formula  symmetry  method  remark  ΔE_mix vs. P-62m Hf3Co2Au3 and P-62m Hf3Co2Cu3 [meV per atom]
AuCu2Co2Hf3  Ama2  r2SCAN+rVV10  doubtful: it includes the strain energy of another functional's geometry  -11.77
Au2CuCo2Hf3  Ama2  r2SCAN+rVV10  doubtful: it includes the strain energy of another functional's geometry  -9.466